First-principles data

| compound | system | theory | remark | shift of the vacuum level by the adsorbate (relative to the adsorbate-free surface) [eV] |
|---|---|---|---|---|
| α-cristobalite SiO2(101) surface with 4.9 single silanol groups per nm² | intact adsorbed TiF4, adsorption density 0.61 nm⁻² | r2SCAN on r2SCAN+rVV10 geometries | - | 0.44 |
| Si(100)-(2×1), with one H on each dimer atom | reacted InMe3 (split into CH3In (on Si) and 2 × CH3 (on Si)), coverage 0.85 per nm² | r2SCAN on r2SCAN+rVV10 geometries | other products may be lower | -0.36 |
| hydroxylated (-111) surface of monoclinic HfO2 with 2.3 terminal and 2.3 bridging OH groups per nm² | adsorbed product of the step O-H* + HfCp(NMe2)3 → O-Hf(NMe2)3* + CpH, adsorption density 0.76 nm⁻² | r2SCAN on r2SCAN+rVV10 geometries | the product may have lower forms | -0.58 |
| β-Si3N4(0001) surface with 6.0 NH2 and 6.0 NH groups per nm² | reacted CF3COOH (split into C2F3O2 (with no bond to the surface) and H (on N)), adsorption density 0.67 nm⁻² | r2SCAN on r2SCAN+rVV10 geometries | other products may be lower | 1.05 |